Calculations on CGeSi₂ (11-20) (R3m) (7.1 Å film) with PBEsol+D3(BJ) (remark: doubtful: it includes the strain energy of another functional's geometry) yield a surface formation energy of 1.47 J m-2. With rev-vdW-DF2, we obtain for a neutral tungsten vacancy (site 1 of 2) in CW (R3m) (28-atom cell, C-rich) an energy of formation of 3.93 eV. With MACE-MPA-0 (machine-learned potential), we obtain for neutral lithium at an interstitial site in CGeSi₁₄ (P-4m2) (32-atom cell, from the pure elements) an energy of formation of -0.14 eV. Calculations on the (100) surface of ZrPtSi2 (Pmn21) (4.1 Å film) with PBEsol yield a surface formation energy of 1.48 J m-2. With PBEsol+D3(BJ), we obtain for a neutral gallium-on-selenium antisite defect in Ga₄S₃Se (P3m1) (32-atom cell) (remark: doubtful: the moment doesn't fit the electron count, so bands are partly filled on this k-mesh) a calculated width of the largest electronic gap close to E_F of 0.324 eV and a calculated energy of the lowest unoccupied state relative to the highest occupied state of 0.000 eV. Calculations on HfMoN₂ (11-20) (P-6m2) (8.9 Å film) with vdW-DF-C09 yield an electron work function of 3.75 eV. Calculations on iron at the cobalt position in Co₂Si₂Zr (I4/mmm) (10% Fe) with PBEsol yield a unit cell dimension a of 3.716 angstrom, a lattice parameter c of 9.545 angstrom, a mean dopant-site bond length (CN = 4) of 2.214 angstrom and a volumetric strain based on volume per atom of 0.219 %. Calculations on arsenic at the sulfur position in SSeZn₂ (R3m) (1 in 7) with PBEsol (remark: doubtful: the moment doesn't fit the electron count, so bands are partly filled on this k-mesh) yield a total magnetic moment per cell of 0.776 Bohr magnetons and a maximum local spin moment of 0.141 Bohr magnetons. Calculations on CNbV (11-20) (P3m1) (6.0 Å film) with WC yield a D(E) averaged from about 0.2 eV below to about 0.2 eV above E_F of 0.926 states/eV per atom. With revTPSS, we obtain for silicon at the aluminum position in B2 AlRu (Pm-3m) (1 in 16) (remark: doubtful: it includes the strain energy of another functional's geometry) a ΔE_sub of -0.72 eV. With PBEsol, we obtain for Ca₄S₃Se (Pm-3m) a V/N of 23.1 Å^3/atom. Calculations on gallium at the silicon position (site 1 of 5) in GeSi₁₄Sn (P-42m) (1 in 28) with LDA (remark: doubtful: it includes the strain energy of another functional's geometry) yield a ΔE_sub of 0.47 eV. With r2SCAN, we obtain for a neutral silicon vacancy (site 2 of 3) in C₅Si₃V₂ (P3m1) (40-atom cell) a D(E) averaged from about 0.4 eV below to about 0.4 eV above E_F of 0.385 states/eV per atom. With LDA, we obtain for iron at the titanium position in a sheet of SSeTi (14.3% Fe) a calculated width of the largest electronic gap close to E_F of 0.281 eV and a calculated energy of the lowest unoccupied state relative to the highest occupied state of 0.281 eV. With PBEsol, we obtain for Na2LiSc3N3Cl3 (Cm) a static k value of 12.5. With PBE+D3, we obtain for selenium at the iodine position in H₃ISr₂ (P-3m1) (1 in 4) (remark: doubtful: the run may have ended in a false, metastable or unconverged electronic or spin state) a total magnetic moment per cell of 0.000 Bohr magnetons and a maximum local spin moment of 0.000 Bohr magnetons. Calculations on Ga substituting for Li (next to 4 Li, 1 Na and 3 Sc) in NaLi6Sc (R-3m) (1 in 24) with LDA yield a D(E) averaged from about 0.4 eV below to about 0.4 eV above E_F of 0.713 states/eV per atom. With PBE, we obtain for a neutral Ti-on-Si antisite (site 4 of 4) in HfTiSi4 (Amm2) (30-atom cell) a D(E) averaged from about 0.4 eV below to about 0.4 eV above E_F of 0.378 states/eV per atom. With PBE, we obtain for a neutral S vacancy in Hf2SSe2Te (P3m1) (24-atom cell, from the pure elements) (remark: doubtful: it includes the strain energy of another functional's geometry) an energy of formation of 4.14 eV. With PBEsol, we obtain for iodine at the tellurium position (next to 3 Ge) in a sheet of GeSb₂SeTe₃ (1 in 12) (remark: doubtful) an electron work function of 3.99 eV. With PBEsol, we obtain for WN (P63/mmc) a D(E) averaged from about 0.4 eV below to about 0.4 eV above E_F of 0.342 states/eV per atom. With PBEsol, we obtain for C₃GeSi₃Sn (P3m1) a D(E) averaged from about 0.4 eV below to about 0.4 eV above E_F of 0.180 states/eV per atom. Calculations on a neutral copper vacancy (site 1 of 2) in Cu₂MgSnTe₄ (I-4) (32-atom cell, from the pure elements) with PBE yield an energy of formation of 0.50 eV. Calculations on Pb substituting for Al (next to 1 As and 3 Sb) in Al3BiAsSb (P3m1) (1 in 12) with TPSS (remark: doubtful: it includes the strain energy of another functional's geometry) yield a ΔE_sub of 1.45 eV. Calculations on Cd3Mg4ZnS5Se3 (Cm) with PET-MAD-S 1.6 (machine-learned potential) yield a G_H of 18.78 GPa, a polycrystalline Young's modulus (Hill) of 50.68 GPa, a largest normal-mode wavenumber at the simulation cell's Brillouin-zone center of 360.7 cm^-1 and a mixing energy relative to Cd₃Zn₅S₅Se₃ and Cd₃Mg₅S₅Se₃ in the Cm structure of 0.134 meV atom⁻¹. Calculations on NaCl-type SYb (001) (11.3 Å film) with PBE yield an electron work function of 2.63 eV. With r2SCAN+D3(BJ), we obtain for a two-dimensional (2D) nanosheet of Hf₂S₆Ti (C2/m) (2 layers) a cleaving energy of 0.37 J m-2. Calculations on the (11-20) surface of GaAlPSb (P3m1) (8.2 Å film) with PBEsol yield a surface formation energy of 0.46 J m-2. With r2SCAN, we obtain for the (001) surface of Mg2LaNi (Cmcm) (8.2 Å film) (remark: doubtful: it includes the strain energy of another functional's geometry) a surface formation energy of 1.01 J m-2. With PBE+D3(BJ), we obtain for MgN₂Sn (11-20) (R3m) (3.4 Å film) a surface formation energy of 1.44 J m-2. Calculations on As₂GaIn (100) (Pmn2₁) (8.3 Å film) with LAK yield a calculated direct band gap of 1.566 eV. When bulk Ga0.5In0.5As (alloy, F-43m) is measured, the band gap is 0.75 eV. Calculations on the (11-20) surface of Al4P2AsSb (R3m) (6.1 Å film) with revPBE (remark: doubtful: it includes the strain energy of another functional's geometry) yield a surface formation energy of 0.66 J m-2.